DFT results

With HSE12s, we obtain for the (110) surface of La8PtAu2 (space group C2/m) (10.0 Å film) a computed band gap of 0.00 eV.

Calculations on a MgY3Ir3Zn2(010) slab (space group #38) (film 12.2 angstroms in thickness) with r2SCAN+SOC yield a density of states within about 0.2 eV of the Fermi level of 0.395 states/eV per atom.